First-principles data

An O atom (bonded to 2 In, 1 Ga and 1 Zn at 1.89 to 2.23 Å) in a-InGaZnO4 (low density, 5.53 g/cc) (defect-free, melt-quenched sample 2) was studied in r²SCAN with semicore states (remark: such values missed their lab check; a learned potential made the glass; the sign means little, as η is near 1), where its nuclear quadrupole coupling constant C_Q of ¹⁷O equals 2.29 MHz.